{"formula": "the reaction Ru(acac)2(CO)2* → Ru(acac)2(CO)* + CO* on Ru(0001)", "case": "acac: acetylacetonate", "xc": "harmonic transition-state theory on optB88-vdW//rev-vdW-DF2", "remark": "the same calculation in rev-vdW-DF2 missed its lab check on barriers", "log10(kf/s⁻¹) at 200 °C": 12.2, "log10(kf/s⁻¹) at 300 °C": 12.3, "log10(kf/s⁻¹) at 400 °C": 12.4, "log10 of the reverse rate constant in s⁻¹ at 300 °C, per site at unit coverages": -0.5, "common logarithm of the reaction probability per molecule striking the surface from the gas at 300 °C": 0.0}
{"formula": "elementary step Al(N(CH3)2)2* + TaI5* → Al(N(CH3)2)2I* + TaI4* over Al3Ta(110) with Al termination", "xc": "harmonic transition-state theory on r²SCAN+rVV10//rev-vdW-DF2", "remark": "the same calculation in rev-vdW-DF2 missed its lab check on barriers", "log₁₀(k1/s⁻¹), forward step, per site with θ = 1 for each adsorbed reactant, T = 200 °C": 10.3, "log₁₀(k1/s⁻¹), forward step, per site with θ = 1 for each adsorbed reactant, T = 300 °C": 10.6, "log₁₀(k1/s⁻¹), forward step, per site with θ = 1 for each adsorbed reactant, T = 400 °C": 10.8, "log10 of the reverse rate constant in s⁻¹ at 300 °C, per site at unit coverages": -4.2}
{"formula": "reaction Rh(hfac)(CO)2* → Rh(hfac)(CO)* + CO* on Rh(111)", "case": "hfac: hexafluoroacetylacetonate", "xc": "harmonic transition-state theory on RPBE//rev-vdW-DF2", "log10(kf/s⁻¹) at 200 °C": 10.7, "log10(kf/s⁻¹) at 300 °C": 11.2, "log10(kf/s⁻¹) at 400 °C": 11.6, "log10 of the reverse rate constant in s⁻¹ at 300 °C, per site at unit coverages": 9.5, "common logarithm of the reaction probability per molecule striking the surface from the gas at 300 °C": -4.7}
{"formula": "the reaction Mo(PhEt)2* + O* → Mo(cyclo[C(CHCH3)CHCHCHCHCH])(PhEt)* + OH* on Mo(321)", "case": "PhEt: ethylbenzene", "xc": "harmonic transition-state theory on rev-vdW-DF2", "remark": "this method missed its lab check on barriers; the barrier may be too low, as DFT didn't follow the whole path", "log₁₀(k1/s⁻¹), forward step, per site with θ = 1 for each adsorbed reactant, T = 200 °C": -1.0, "log₁₀(k1/s⁻¹), forward step, per site with θ = 1 for each adsorbed reactant, T = 300 °C": 1.3, "log₁₀(k1/s⁻¹), forward step, per site with θ = 1 for each adsorbed reactant, T = 400 °C": 3.0}